At the PBEsol level, CaZn2PCl3 [Pm] shows a bulk modulus of 29 GPa.
At the PBEsol level, Hf2ZrTi3Nb3Pd3 [Cmm2] shows a bulk modulus of 153 GPa.